{"compound": "Pt8Ni", "space_group": "I4/mmm", "system": "(100) surface, 16.5 Å film", "method": "DFT (r2SCAN)", "magnetization M [Bohr magnetons per atom]": 0.29}